DFT results

DFT-r2SCAN gives Cu substituting for Au (12-fold site) in MgAu5Al [P4/mmm] (1 in 20) a mean density of states in a window of roughly ±0.4 eV centred on EF of 0.279 states/eV per atom. v2-sregTM predicts that a neutral Al-on-W antisite in Ti4WAl2C3 [R3m] (40-atom cell) has a mean density of states in a window of roughly ±0.4 eV centred on EF of 0.355 states/eV per atom. vdW-DF-cx gives Ti(Hf) in Hf4Co7Ge6 [Im-3m] (substitution level 1/8) a mean density of states in a window of roughly ±0.4 eV centred on EF of 0.558 states/eV per atom. DFT-PBEsol gives Va(N)^0 (site 3 of 5) in Hf3Zr2N5 [Cm] (periodic cell with 30 atoms) a mean density of states in a window of roughly ±0.4 eV centred on EF of 0.376 states/eV per atom. DFT-HSE06 predicts that Ag(Pt) (6-fold site) in Y6Pt13Ga4 [Im-3m] (substitution level 1/26) has a mean density of states in a window of roughly ±0.4 eV centred on EF of 0.320 states/eV per atom. LAK predicts that Ti(Bi)^0 in Ti4BiN2S [P-6m2] (periodic cell with 32 atoms) has a mean density of states in a window of roughly ±0.4 eV centred on EF of 0.520 states/eV per atom. DFT-PBEsol gives Mg(Ag) (13-fold site) in Ag4CuIn [P4/mmm] (substitution level 1/16) (remark: doubtful) a mean density of states in a window of roughly ±0.4 eV centred on EF of 0.314 states/eV per atom. vdW-DF2 gives Cl(O) (site 1 of 2) in Zr4O [R-3] (substitution level 1/6) a mean density of states in a window of roughly ±0.4 eV centred on EF of 0.823 states/eV per atom. DFT-r2SCAN predicts that Pd3Se4 [I41/amd] has a mean density of states in a window of roughly ±0.4 eV centred on EF of 0.493 states/eV per atom. DFT (LDA) gives Ba(i)^0 in Ba2S [P4/nmm] (periodic cell with 24 atoms) a mean density of states in a window of roughly ±0.4 eV centred on EF of 0.677 states/eV per atom. LAK predicts that Si(Pd)^0 (11-fold site) in YPd5Si [P4/mmm] (periodic cell with 28 atoms) has a mean density of states in a window of roughly ±0.4 eV centred on EF of 0.287 states/eV per atom. SOGGA predicts that Ge10Si5C [P1] has a mean density of states in a window of roughly ±0.4 eV centred on EF of 0.068 states/eV per atom. MS-B86bl predicts that Ta substituting for Sc in ScNi2Al2 [P4/nmm] (1 in 8) has a mean density of states in a window of roughly ±0.4 eV centred on EF of 0.641 states/eV per atom. DFT-PBEsol gives Co8C3N [C2/m] a mean density of states in a window of roughly ±0.4 eV centred on EF of 0.978 states/eV per atom and a ΔE_mix vs. Pnnm Co2N and Pnnm Co2C of -6.345 meV atom⁻¹. r²SCAN+D3(BJ) predicts that Li(i)^0 in Ta2Pt2Se5Te3 [P3m1] (periodic cell with 36 atoms) has a mean density of states in a window of roughly ±0.4 eV centred on EF of 0.378 states/eV per atom. DFT-HSE06 predicts that TiIrSi [P-6m2] has a mean density of states in a window of roughly ±0.4 eV centred on EF of 0.507 states/eV per atom, an arithmetic mean of the Voigt and Reuss shear moduli of 96.10 GPa, a Young's modulus E in the Hill approximation of 253.6 GPa, an elastic tensor component C11 of 435.4 GPa, an elastic tensor component C12 of 254.9 GPa and an elastic tensor component C13 of 101.2 GPa. DFT-PBEsol gives WCrCo2 [P4/mmm] a mean density of states in a window of roughly ±0.4 eV centred on EF of 0.932 states/eV per atom. r²SCAN+rVV10 gives HfNbRh6 [P4/mmm] a mean density of states in a window of roughly ±0.4 eV centred on EF of 0.691 states/eV per atom. HISS predicts that a neutral Ti vacancy in CuTiZrS4 [Imma] (28-atom cell) (remark: doubtful: the average over energy may be far from the value at the Fermi level itself, and can even change the other way) has a mean density of states in a window of roughly ±0.4 eV centred on EF of 0.018 states/eV per atom. DFT-r2SCAN gives PdAgS4 [P2/c] a mean density of states in a window of roughly ±0.4 eV centred on EF of 0.510 states/eV per atom. DFT-r2SCAN predicts that O(N) in Zr8C5N3 [R-3m] (substitution level 1/6) has a mean density of states in a window of roughly ±0.4 eV centred on EF of 0.234 states/eV per atom. DFT-r2SCAN gives Ga(Pd)^0 in Sr2PdGa3 [P-6m2] (periodic cell with 24 atoms) a mean density of states in a window of roughly ±0.4 eV centred on EF of 0.539 states/eV per atom. r²SCAN+D3(BJ) gives Sc3As2Se [C2/m] a mean density of states in a window of roughly ±0.4 eV centred on EF of 0.304 states/eV per atom. DFT-r2SCAN gives Cd(Cu) in AgCu2O4 [C2/c] (substitution level 1/8) a mean density of states in a window of roughly ±0.4 eV centred on EF of 0.355 states/eV per atom.